## zinc-blende GaP [F-43m, cubic], H interstitial adjacent to a Ga vacancy defect, charge 0, spin 1, about C3v symmetry, nucleus: Ga with 4 P at 2.36 to 2.38 Å, 2.36 Å from the atom with the most spin, mean of 6 alike
HSE06 results
remark: rough, as it's sensitive to the k-mesh; the isotropic part lacks core polarization
isotropic hyperfine parameter a(⁶⁹Ga): -13.9 MHz
axial hyperfine coupling constant b of ⁶⁹Ga (with A∥ = a + 2b): 3.14 MHz